crystal; symmetry; case; theory; mean density of states in a window of roughly ±0.4 eV centred on EF [states/eV per atom]
Ag₃AsO₄ (trisilver arsenate); P4̄3n; Hg atom occupying an Ag lattice site, Hg doping level: 16.7%; AM05; 0.118
γ-MoC; P-6m2; Zn substituting for Mo, 1 in 18; rVV10; 0.298
MgLaCu₂Ga₂; C2/m; neutral He interstitial defect, 24-atom simulation cell; DFT (r2SCAN); 0.458
C15 TiCo₂; Fd3̄m; Ge atom occupying a Co lattice site, 1/16 substitution; DFT (PBEsol); 1.361